According to r2SCAN+rVV10 shifted to the HSE06 gap, RbNaBeBr$_{4}$ (P2$_{1}$/m) has a direct optical absorption onset E$_{onset}$ at 1 μm⁻¹ of 5.75 eV, a calculated absorption onset relative to the band gap of 0.19 eV, a direct optical absorption onset E$_{onset}$ at 10 μm⁻¹ of 6.78 eV, an α$_{direct}$ at λ = 589 nm of 0.00 per μm and a limiting efficiency of a 0.5-micrometre-thick solar cell based on the direct absorption spectrum of 0.0 %.
According to r2SCAN shifted to the HSE06 gap, SrYF5 (C2/c) has a direct optical absorption onset E$_{onset}$ at 1 μm⁻¹ of 9.61 eV, a calculated absorption onset relative to the band gap of 0.12 eV, a direct optical absorption onset E$_{onset}$ at 10 μm⁻¹ of 10.34 eV, an α$_{direct}$ at λ = 589 nm of 0.00 per μm and a limiting efficiency of a 0.5-micrometre-thick solar cell based on the direct absorption spectrum of 0.0 %.
At the r2SCAN+rVV10 shifted to the HSE06 gap level, RbNaCaCl$_{4}$ (Imma) shows a direct optical absorption onset E$_{onset}$ at 1 μm⁻¹ of 6.25 eV, a calculated absorption onset relative to the band gap of 0.16 eV, a direct optical absorption onset E$_{onset}$ at 10 μm⁻¹ of 7.20 eV, an α$_{direct}$ at λ = 589 nm of 0.00 per μm and a limiting efficiency of a 0.5-micrometre-thick solar cell based on the direct absorption spectrum of 0.0 %.
At the r2SCAN shifted to the HSE06 gap level, Sr$_{4}$GaRuO$_{8}$ (Cmmm) shows a direct optical absorption onset E$_{onset}$ at 1 μm⁻¹ of 2.91 eV, a calculated absorption onset relative to the band gap of 0.24 eV, a direct optical absorption onset E$_{onset}$ at 10 μm⁻¹ of 3.07 eV, an α$_{direct}$ at λ = 589 nm of 0.00 per μm and a limiting efficiency of a 0.5-micrometre-thick solar cell based on the direct absorption spectrum of 5.4 %.
At the r2SCAN shifted to the HSE06 gap+SOC level, Cs$_{2}$SrPa$_{2}$O$_{7}$ (I4/mmm) shows a direct optical absorption onset E$_{onset}$ at 1 μm⁻¹ of 5.12 eV, a calculated absorption onset relative to the band gap of 0.54 eV, a direct optical absorption onset E$_{onset}$ at 10 μm⁻¹ of 5.92 eV, an α$_{direct}$ at λ = 589 nm of 0.00 per μm and a limiting efficiency of a 0.5-micrometre-thick solar cell based on the direct absorption spectrum of 0.0 %.
At the r2SCAN shifted to the HSE06 gap level, InAlN2 (Pna21) shows a direct optical absorption onset E$_{onset}$ at 1 μm⁻¹ of 2.80 eV, a calculated absorption onset relative to the band gap of 0.02 eV, a direct optical absorption onset E$_{onset}$ at 10 μm⁻¹ of 3.63 eV, an α$_{direct}$ at λ = 589 nm of 0.00 per μm and a limiting efficiency of a 0.5-micrometre-thick solar cell based on the direct absorption spectrum of 7.0 %.
At the r2SCAN+U+rVV10 shifted to the HSE06 gap level, VOCl (Pmmn) shows a direct optical absorption onset E$_{onset}$ at 1 μm⁻¹ of 3.26 eV, a calculated absorption onset relative to the band gap of 0.23 eV, a direct optical absorption onset E$_{onset}$ at 10 μm⁻¹ of 4.98 eV, an α$_{direct}$ at λ = 589 nm of 0.00 per μm and a limiting efficiency of a 0.5-micrometre-thick solar cell based on the direct absorption spectrum of 2.4 %.
At the r2SCAN+U+rVV10 shifted to the HSE06 gap level, FeAlBr6 (Cm) shows a direct optical absorption onset E$_{onset}$ at 1 μm⁻¹ of 2.88 eV, a calculated absorption onset relative to the band gap of 0.08 eV, a direct optical absorption onset E$_{onset}$ at 10 μm⁻¹ of 3.04 eV, an α$_{direct}$ at λ = 589 nm of 0.00 per μm and a limiting efficiency of a 0.5-micrometre-thick solar cell based on the direct absorption spectrum of 6.2 %.